First-principles data

At the r²SCAN+rVV10 with HSE06 band edges level, P-3m1 PtS2(0001) on R-3c InF3(0001) shows a valence offset (film less substrate) of 5.08 eV and a conduction offset (film less substrate) of -0.16 eV. At the r2SCAN level, the NiTi/a-HfO2 interface (remark: a learned potential made the glass; this method failed a lab check: effective work function on HfO₂) shows an effective work function of 3.618 eV. According to r²SCAN+rVV10, a monoclinic Hf2Te(001)/trigonal HfS2(0001) stack has a shortest distance across of 2.67 Å and an interface dipole of -1.78 eV. According to r²SCAN+rVV10, a Cu(111)/In2O3(110) (bixbyite structure) stack has a spacing of 1.87 Å.